First-principles data

With GGA-PBEsol, we obtain for MoNi7 (Fm-3m) (-4.5% biaxial strain in the (001) plane) (remark: doubtful: the average over energy may be far from the value at the Fermi level itself, and can even change the other way) a DOS within ~0.2 eV of EF of 1.256 states/eV per atom.